DFT results

formula & symmetry & case & method & remark & result & experimental value \\
\hline
α-AuO₂F₆ & - & at 4.5 GPa & DFT (LDA) & doubtful: the average over energy may be far from the value at the Fermi level itself, and can even change the other way & density of states within about 0.2 eV of the Fermi level 0.840 states/eV per atom & - \\
NiPd & R3̄m, rhombohedral & - & DFT-PBEsol & - & density of states within about 0.2 eV of the Fermi level 1.588 states/eV per atom; mean Fermi velocity 2.947 10⁵ m/s; spin polarisation near the Fermi level -77.63 %; largest spin moment on one atom 0.858 μB; energy relative to the C2/m structure 35.66 meV/atom & - \\
Cd₂SO & P4/mmm, tetragonal & -1% biaxial strain in the (110) plane & DFT-PBEsol & - & density of states within about 0.2 eV of the Fermi level 0.011 states/eV per atom; energy relative to the unstrained cell 1.937 meV/atom; mean in-plane stress, positive in tension -1.930 GPa & - \\
FeSi & P6/mmm & - & DFT (LDA) & - & density of states within about 0.2 eV of the Fermi level 0.700 states/eV per atom; spin polarisation near the Fermi level -61.43 %; largest spin moment on one atom 1.206 μB & - \\
AgIrTi₆ & Pm3̄, cubic & - & DFT-PBE & - & density of states within about 0.2 eV of the Fermi level 1.303 states/eV per atom & - \\
NbTe₂ & - & 2D slab, -1.2% biaxial strain in its plane & DFT-PBE & - & density of states within about 0.2 eV of the Fermi level 1.101 states/eV per atom; energy relative to the unstrained cell 3.168 meV/atom; mean in-plane stress, positive in tension -0.965 N/m & - \\
beta-Sc & - & - & DFT-r2SCAN & - & density of states within about 0.2 eV of the Fermi level 2.256 states/eV per atom; mean Fermi velocity 2.370 10⁵ m/s & - \\
NiPtMn₆N₂ & P4/mmm, tetragonal & - & r2SCAN+rVV10 & - & density of states within about 0.2 eV of the Fermi level 1.176 states/eV per atom & - \\
ZrNb₃CN₃ & Pm, monoclinic & - & DFT-PBE & - & density of states within about 0.2 eV of the Fermi level 0.382 states/eV per atom & - \\
PbNb₆Ge & P6̄m2, hexagonal & on the lattice of V6PbGe & optB86b-vdW & - & density of states within about 0.2 eV of the Fermi level 0.979 states/eV per atom & - \\
NbMnAs₂ & P3̄m1, trigonal & +2% biaxial strain in the (0001) plane & PW91 & - & density of states within about 0.2 eV of the Fermi level 0.721 states/eV per atom; mean Fermi velocity 3.024 10⁵ m/s; spin polarisation near the Fermi level -26.75 %; largest spin moment on one atom 2.370 μB & - \\
Al₂Cu₃ & C2/m, monoclinic & - & DFT-PBE & - & density of states within about 0.2 eV of the Fermi level 0.206 states/eV per atom & - \\
PdNiGeSi & Pm & - & DFT-r2SCAN & - & density of states within about 0.2 eV of the Fermi level 0.281 states/eV per atom & - \\
SnRuSr₂O₆ & C2/m, monoclinic & - & DFT-PBE & - & density of states within about 0.2 eV of the Fermi level 0.480 states/eV per atom; spin polarisation near the Fermi level -99.88 %; largest spin moment on one atom 1.450 μB & - \\
AuAgO & F-43m & - & DFT-PBE & - & density of states within about 0.2 eV of the Fermi level 0.968 states/eV per atom; mean Fermi velocity 1.405 10⁵ m/s & - \\
WNbC & P3m1, trigonal & +0.5% uniaxial strain along [11-20] & DFT-PBEsol & - & density of states within about 0.2 eV of the Fermi level 0.356 states/eV per atom; mean Fermi velocity 6.337 10⁵ m/s; energy relative to the unstrained cell 0.396 meV/atom; uniaxial stress, positive in tension 2.153 GPa & - \\
GeSi₄C₄Sn & P3m1, trigonal & - & SCAN & - & density of states within about 0.2 eV of the Fermi level 0.089 states/eV per atom & - \\
PdFeTiSi₂ & I4̄m2, tetragonal & on the lattice of ZrFePdSi2 & DFT-PBEsol & - & density of states within about 0.2 eV of the Fermi level 0.719 states/eV per atom & - \\
MoNbTiSi₆ & P2, monoclinic & - & DFT-PBE & - & density of states within about 0.2 eV of the Fermi level 0.334 states/eV per atom & - \\
cubic perovskite RuBaO₃ & Pm3̄m, cubic & +2% uniaxial strain along [111], other dimensions held & DFT-PBEsol & doubtful & density of states within about 0.2 eV of the Fermi level 0.665 states/eV per atom; largest spin moment on one atom 0.697 μB; energy relative to the unstrained cell 4.943 meV/atom & - \\
CrGaP & P6̄2m, hexagonal & - & RPBE & - & density of states within about 0.2 eV of the Fermi level 0.722 states/eV per atom; spin polarisation near the Fermi level -3.71 %; largest spin moment on one atom 0.647 μB & - \\
ReWS₄ & P6̄m2, hexagonal & - & SCAN & - & density of states within about 0.2 eV of the Fermi level 0.415 states/eV per atom; spin polarisation near the Fermi level 61.04 %; largest spin moment on one atom 0.658 μB & - \\
hcp Ag & P6₃/mmc, hexagonal & - & DFT-PBEsol & - & density of states within about 0.2 eV of the Fermi level 0.290 states/eV per atom; mean Fermi velocity 12.89 10⁵ m/s & - \\
L10 GaTi & P4/mmm, tetragonal & - & DFT-r2SCAN & - & density of states within about 0.2 eV of the Fermi level 0.615 states/eV per atom; mean Fermi velocity 4.714 10⁵ m/s & - \\
B2 RuAl & Pm-3m & - & DFT-PBEsol & - & density of states within about 0.2 eV of the Fermi level 0.785 states/eV per atom; mean Fermi velocity 5.629 10⁵ m/s & - \\
TaZrYLu & Pmm2, orthorhombic & - & optB88-vdW & - & density of states within about 0.2 eV of the Fermi level 0.978 states/eV per atom; mean Fermi velocity 2.525 10⁵ m/s & - \\
Al₂Ni₂CoTi & P3m1, trigonal & +3% biaxial strain in the (0001) plane, other dimensions held & WC & - & density of states within about 0.2 eV of the Fermi level 0.829 states/eV per atom; energy relative to the unstrained cell 27.35 meV/atom; mean in-plane stress, positive in tension 11.59 GPa & - \\
WPH & P6̄m2, hexagonal & - & rev-vdW-DF2 & - & density of states within about 0.2 eV of the Fermi level 0.278 states/eV per atom & - \\
NbWCo6 & P-6m2 & -1.2% biaxial strain in the (0001) plane & AM05 & - & density of states within about 0.2 eV of the Fermi level 0.925 states/eV per atom & - \\
CoB & Pnma, orthorhombic & - & DFT-PBE & doubtful & density of states within about 0.2 eV of the Fermi level 0.195 states/eV per atom & - \\
VB₂ & P6/mmm, hexagonal & on the lattice of TaB2 & DFT-PBEsol & - & density of states within about 0.2 eV of the Fermi level 0.570 states/eV per atom; mean Fermi velocity 3.855 10⁵ m/s; shear modulus (Hill average) 150.8 GPa; Young's modulus (Hill average) 337.1 GPa; elastic constant C11 458.3 GPa; elastic constant C12 43.78 GPa & unstrained VB2 (P6/mmm): Young's modulus 510 GPa \\
Pt3TeSSe4 & Cm & - & r2SCAN+D3(BJ) & - & density of states within about 0.2 eV of the Fermi level 0.130 states/eV per atom & - \\